{"formula": "amorphous InGaZnO4 of low density (5.53 g/cm³)", "case": "In atom (bonded to 5 O at 2.06 to 2.19 Å), defect-free, quenched sample 8", "xc": "LAK on r2SCAN geometries", "remark": "such values missed their lab check, which had only other elements; a learned potential made the glass", "¹¹⁵In quadrupolar coupling constant C_Q [MHz]": 201}